Simulation summary

Compound & Method & Remark & E$_{form}$ (ref. CH$_{4}$(g), NH$_{3}$(g), H$_{2}$(g)) [eV] \\
\hline
CH$_{2}$NCH$_{2}$ on the Si-terminated PtSi(011) surface (axes b < a < c) & optB88-vdW//rev-vdW-DF2 & the same calculation in rev-vdW-DF2 missed its lab check & 2.10 \\